(V_O + H) near the interface of β-Ga₂O₃(2̄01) with overlying amorphous Al₂O₃, 3.1 Å into the amorphous Al2O3 from interface 1 | TASK (remark: one site in one model; shallow levels aren't counted; the passivant doesn't stay bonded at the defect; includes a wider rearrangement of the stack; its depth differs with its charge) | thermodynamically stable charge state with Fermi level at the valence band edge of β-Ga₂O₃ 3 e | preferred charge state for Fermi level at CBM (β-Ga₂O₃) 1 e
an O vacancy near the interface of amorphous SiO2 on β-Ga2O3(010), 3.1 Å into the amorphous SiO2 from interface 1, at a site bonded to 2 Si | HSE06 hybrid DFT (remark: one site in one model; shallow levels aren't counted; a nearby site is lower; a lower state of another sort isn't counted) | thermodynamically stable charge state with Fermi level at the valence band edge of β-Ga₂O₃ 2 e | preferred charge state for Fermi level at CBM (β-Ga₂O₃) 0.00 e